Crystal	Symmetry	System	Method	Remark	Result
alpha-quartz SiO₂	-	oxygen–silicon divacancy (Vac_O–Vac_Si), lowest-energy configuration for each charge state	HSEsol	not checked against measurements	charge-state transition level (0/-) referenced to the VBM 3.94 eV
amorphous 3:1:1 indium-gallium-zinc oxide	-	In atom (neighbours O at 2.10, 2.12, 2.16, 2.16, 2.18 and 2.59 Å; nearest metal Zn at 2.90 Å; 2.96 Å from the defect) at interstitial H (charge +1; as a hydroxyl; nearest metals Ga at 2.4 Å, Zn at 2.4 Å, Zn at 2.7 Å, In at 3.0 Å and In at 3.2 Å)	r²SCAN	such values missed their lab check, which had only other elements; a learned potential made the glass	¹¹⁵In C_Q 147 MHz; asymmetry ηQ of the quadrupole coupling tensor 0.43
GaAs	F4̄3m	germanium on the gallium site at the undissociated screw dislocation, Burgers vector 1/2⟨110⟩, line along ⟨110⟩, core structure: glide set, reconstructed with a double period, one defect per 16.0 Å of line	dielectric-dependent r²SCAN hybrid on r²SCAN geometries	the same calculation in r2SCAN missed its lab check in Si	segregation energy to the dislocation for charge state +1, sign chosen so that positive means attraction 0.41 eV
non-crystalline In-Zn oxide of metal composition In:Zn = 1:3	-	O atom (bonded to 1 In and 3 Zn; 3.88 Å from the defect) at interstitial H (charge -1; as H on metal; nearest metals Zn at 1.6 Å, In at 1.9 Å, Zn at 2.4 Å, Zn at 3.1 Å and Zn at 3.4 Å)	LAK on r²SCAN geometries	such values missed their lab check; a learned potential made the glass; usually not the lowest form at this charge	¹⁷O quadrupolar coupling constant C_Q -2.44 MHz
monoclinic ZrO₂	-	silicon-yttrium pair (Si_Zr–Y_Zr), charge 0, spin 1/2, about C1 symmetry, nucleus: Zr with 7 O at 2.05 to 2.22 Å, 2.19 Å from the atom with the most spin	DD-PBE0 on HSE06 geometries	a lower, rearranged state exists	local spin population from Voronoi analysis -0.015 electrons
C	Fd3̄m	antimony at a substitutional site, charge state 0, total spin 1/2, approximate point group C3v	PBEsol on HSE06 geometries	the cell is far too small for this state	total spin population on the C atoms 0.95 electrons; total spin population on the Sb atoms 0.04 electrons
one adsorbed aluminum atom at a step with a triangular microfacet (B type) on the (0001) surface of osmium	-	-	r²SCAN+rVV10	-	distance to the nearest Os atom at the step's foot 2.53 Å; Bader partial charge at the base of the step 1.39 e; Hirshfeld spin moment, absolute value, at the step's foot 0.00 μ_B
Mo-site Co paired with a neighbouring Te vacancy in free-standing ML 2H-MoTe₂	-	-	r²SCAN+rVV10	a lower bound, as the guest's own compounds aren't counted; not checked against measurements	zero-charge defect formation energy, molybdenum-rich growth conditions, bulk hcp Co as reference phase 2.84 eV; zero-charge defect formation energy, tellurium-rich growth conditions, bulk hcp Co as reference phase 2.51 eV